Computed values

BiBa₄AsSb₂O₁₂ [I4/mmm] by DFT-PBEsol -> E_f -2.1 eV/atom
SnSi₃ [P3m1] by PET-OMAD-S (machine-learned potential) -> volume per atom 23 Å³/atom
Ge₂SSe [Pmc2₁], nanosheet, 1-layer-thick film by DFT (LDA) -> electron affinity (EA) 3.5 eV
NbTiGe₂Si₂ [F222], (110) slab, film thickness 4.2 Å by DFT-PBEsol -> specific surface energy 1.6 J/m^2